Formula & Symmetry & Theory & Average volume per atom [Å^3/atom] \\
\hline
Ti2N2Se & P-3m1 & r2SCAN+D3(BJ) & 13 \\
Hf$_{4}$CoSe$_{8}$ & C2/m, no. 12 & r²SCAN & 23 \\